| Formula | Case | Functional | Remark | Result |
|---|---|---|---|---|
| gaseous Mo(NH2) | name: amidomolybdenum | B2GP-PLYP-D3(BJ)//ωB97X-D3(BJ) | not checked against measurements; a structure keeps a stray imaginary mode | ionization energy without geometry relaxation 6.87 eV; IE_ad 6.73 eV; vertical electron affinity 0.46 eV; EA_ad 0.51 eV |
| gaseous triaz | name: the neutral radical of the 1,3-diisopropyltriazenido ligand | B2GP-PLYP-D3(BJ)//ωB97X-D3(BJ) | not checked against measurements | ionization energy without geometry relaxation 7.96 eV; vertical electron affinity 1.40 eV; vertical detachment energy (VDE) of the anion 2.46 eV |
| gaseous Fe(CO)3(SMe2) | name: tricarbonyl(dimethyl sulfide)iron | B2GP-PLYP-D3(BJ)//ωB97X-D3(BJ) | not checked against measurements; a ground state's spin is unsure; spin-contaminated | ionization energy without geometry relaxation 6.90 eV; IE_ad 6.24 eV; vertical electron affinity 0.27 eV; EA_ad 1.19 eV |
| gaseous CoF(CO) | name: carbonylfluorocobalt | ωB97M-V//ωB97X-D3(BJ) | not checked against measurements | ionization energy without geometry relaxation 9.29 eV; IE_ad 8.69 eV |
| gaseous CuClBr | name: bromochlorocopper | CCSD(T)//ωB97X-D3(BJ) | - | ionization energy without geometry relaxation 10.59 eV |
| gaseous HCOOH | name: formic acid | ωB97M-V//ωB97X-D3(BJ) | - | ionization energy without geometry relaxation 11.44 eV; IE_ad 11.14 eV |
| gaseous Fe(PF3)3 | name: tris(trifluorophosphine)iron | PBE0-D3(BJ)//ωB97X-D3(BJ) | not checked against measurements | ionization energy without geometry relaxation 8.29 eV; IE_ad 6.96 eV; vertical electron affinity 1.69 eV |
| gaseous YH(OEt)2 | name: diethoxohydridoyttrium | ωB97M-V//ωB97X-D3(BJ) | not checked against measurements | ionization energy without geometry relaxation 8.95 eV; IE_ad 8.29 eV; vertical electron affinity 0.18 eV; EA_ad 0.44 eV; vertical detachment energy (VDE) of the anion 0.61 eV |
| gaseous SeF5 | name: selenium pentafluoride | ωB97M-V//ωB97X-D3(BJ) | not checked against measurements | ionization energy without geometry relaxation 12.28 eV; IE_ad 10.84 eV; vertical electron affinity 4.05 eV; vertical detachment energy (VDE) of the anion 5.99 eV |
| gaseous TeH(SMe) | name: hydrido(methanethiolato)tellurium | PBE0-D3(BJ)//ωB97X-D3(BJ) | not checked against measurements | ionization energy without geometry relaxation 8.58 eV; IE_ad 7.97 eV; EA_ad 0.87 eV; vertical detachment energy (VDE) of the anion 1.77 eV |
| gaseous Si2H5(NiPr2) | name: (diisopropylamino)disilane | ωB97M-V//ωB97X-D3(BJ) | - | ionization energy without geometry relaxation 7.80 eV; IE_ad 7.49 eV |
| gaseous MgH(NH2) | name: amidohydridomagnesium | r2SCAN-D4//ωB97X-D3(BJ) | not checked against measurements | ionization energy without geometry relaxation 8.74 eV; IE_ad 8.45 eV |
| gaseous InMe2(SiCl3) | name: dimethyl(trichlorosilyl)indium | PBE0-D3(BJ)//ωB97X-D3(BJ) | not checked against measurements | ionization energy without geometry relaxation 8.88 eV; IE_ad 8.03 eV; vertical electron affinity 0.66 eV; EA_ad 1.30 eV; vertical detachment energy (VDE) of the anion 2.12 eV |
| gaseous TiHCl | name: chlorohydridotitanium | PBE0-D3(BJ)//ωB97X-D3(BJ) | not checked against measurements | ionization energy without geometry relaxation 8.08 eV; IE_ad 7.79 eV; vertical electron affinity 0.77 eV |
| gaseous Nb(NtBu)H2 | name: (tert-butylimido)dihydridoniobium | PBE0-D3(BJ)//ωB97X-D3(BJ) | not checked against measurements | ionization energy without geometry relaxation 7.13 eV; vertical electron affinity 0.51 eV; EA_ad 1.06 eV; vertical detachment energy (VDE) of the anion 1.56 eV |
| gaseous IrF4 | name: iridium tetrafluoride | PBE0-D3(BJ)//ωB97X-D3(BJ) | not checked against measurements | ionization energy without geometry relaxation 12.33 eV; vertical electron affinity 3.78 eV; EA_ad 4.08 eV; vertical detachment energy (VDE) of the anion 4.43 eV |
| gaseous GaH2Et | name: ethyldihydridogallium | PBE0-D3(BJ)//ωB97X-D3(BJ) | - | ionization energy without geometry relaxation 9.60 eV |
| gaseous TaO2 | name: tantalum dioxide | r2SCAN-D4//ωB97X-D3(BJ) | not checked against measurements | ionization energy without geometry relaxation 8.81 eV; IE_ad 8.74 eV; vertical electron affinity 1.90 eV; EA_ad 1.92 eV; vertical detachment energy (VDE) of the anion 1.99 eV |
| gaseous Lu(OH) | name: hydroxolutetium | CCSD(T)//ωB97X-D3(BJ) | not checked against measurements | ionization energy without geometry relaxation 6.67 eV; IE_ad 6.66 eV |
| gaseous ZrCpH3 | name: (cyclopentadienyl)trihydridozirconium | PBE0-D3(BJ)//ωB97X-D3(BJ) | not checked against measurements | ionization energy without geometry relaxation 9.45 eV; adiabatic IE with rearrangement upon ionization 7.06 eV; vertical electron affinity 0.28 eV; EA_ad 0.66 eV; vertical detachment energy (VDE) of the anion 0.93 eV |
| gaseous HfH3Cl | name: chlorotrihydridohafnium | PBE0-D3(BJ)//ωB97X-D3(BJ) | not checked against measurements | ionization energy without geometry relaxation 10.84 eV; adiabatic IE with rearrangement upon ionization 8.91 eV; vertical electron affinity 0.53 eV; EA_ad 0.70 eV; vertical detachment energy (VDE) of the anion 1.23 eV |
| gaseous GaFBr2 | name: dibromofluorogallium | B2GP-PLYP-D3(BJ)//ωB97X-D3(BJ) | - | ionization energy without geometry relaxation 11.18 eV |
| gaseous Mg(NH2)2 | name: diamidomagnesium | PBE0-D3(BJ)//ωB97X-D3(BJ) | not checked against measurements | ionization energy without geometry relaxation 8.24 eV; IE_ad 8.23 eV; EA_ad 0.27 eV; vertical detachment energy (VDE) of the anion 0.82 eV |
| gaseous GeH2(OMe2) | name: (dimethyl ether)dihydridogermanium | B2GP-PLYP-D3(BJ)//ωB97X-D3(BJ) | not checked against measurements | ionization energy without geometry relaxation 8.01 eV; IE_ad 7.23 eV; adiabatic electron affinity EA_ad (anion fragments into a weakly bound complex) 0.51 eV; vertical detachment energy (VDE) of the anion as a loosely bound fragment complex 1.24 eV |